First-principles data

Formula & System & Theory & Remark & Result & lab value \\
\hline
Pnma YAlO3(001) on Im-3m W(110) & - & r2SCAN+rVV10 & this method missed its lab check & out-of-plane static dielectric constant of the film 17.3 & - \\
Pm-3m TiRe(110) on Fm-3m Rh(110) & - & r2SCAN+rVV10 & - & W_sep 5.34 J/m2; shortest film–substrate distance 2.42 angstrom; Φ(film) − Φ(substrate) 0.23 eV & - \\
H_i at the Al(001)/Si(001) interface & 1.69 x 10^14 cm^-2 & HSE06 & the contact is strongly strained; an idealized interface; the same calculation in r2SCAN failed its lab check & dopant segregation energy (interface minus Si bulk) -1.40 eV; dopant segregation energy (interface minus Al bulk) -0.53 eV; partition energy ΔE_part (in Al relative to in Si) -0.87 eV & - \\
Sc₃In contact to silicon(110) & - & r2SCAN with HSE06 band edges & this method failed its lab check & electron Schottky barrier 0.27 eV; hole Schottky barrier 0.85 eV & - \\
lead(111)/lanthanum aluminate (112̄0) interface & - & r2SCAN+rVV10 & this method failed a lab check: a work of adhesion's change between two substrates & W_sep 0.49 J/m2; work of adhesion (lesser of the work of separation and twice the metal surface energy) 0.49 J/m2; equilibrium wetting angle θeq 86 degrees & - \\
orthorhombic ditungsten carbide (010) with a cubic ruthenium aluminide (110) overlayer & - & r2SCAN+rVV10 & - & W_sep 4.81 J/m2; shortest film–substrate distance 2.04 angstrom; Φ(film) − Φ(substrate) 0.11 eV & - \\
Mg0.1875Zn0.8125O/ZnO on Mg0.1875Zn0.8125O(10−10) & - & HSE06 + spin-orbit coupling & - & conduction band discontinuity ΔEc (positive if higher in the second layer) -0.231 eV; computed band gap of the first layer 2.846 eV; computed band gap of the second layer 2.472 eV & - \\
NiPd/alumina interface & - & r²SCAN & a learned potential made the glass; this method failed a lab check: effective work function on HfO₂ & Φm,eff 4.788 eV & - \\
F-43m ZnSe(100) on F-43m AlAs(100), fit 2 & - & r2SCAN+rVV10 & - & valence band discontinuity ΔEv (positive if higher in the film) -0.02 eV & the interface of ZnSe with AlAs: valence band offset 0.4 eV (AlAs's edge is the higher) \\
rhombohedral gallium oxide (0001)/antifluorite magnesium silicide (111) & - & r2SCAN+rVV10 with HSE06 band edges & - & valence band discontinuity ΔEv (positive if higher in the film) -4.11 eV; conduction band discontinuity ΔEc (positive if higher in the film) -0.02 eV & - \\
Cd₀.₇₅Hg₀.₂₅Te/CdTe₀.₄₃₇₅Se₀.₅₆₂₅, (001) orientation, at the in-plane lattice constant of CdTe & - & HSE06 + spin-orbit coupling & - & conduction band discontinuity ΔEc (positive if higher in the second layer) -0.052 eV; valence band discontinuity ΔEv (positive if higher in the first layer) 0.280 eV; computed band gap of the first layer 0.805 eV; computed band gap of the second layer 1.032 eV & - \\
copper(001)/platinum silicide (111) interface & - & r2SCAN+rVV10 & - & W_sep 2.94 J/m2; work of adhesion (lesser of the work of separation and twice the metal surface energy) 2.94 J/m2; equilibrium wetting angle θeq 63 degrees; interfacial distance 1.60 angstrom & - \\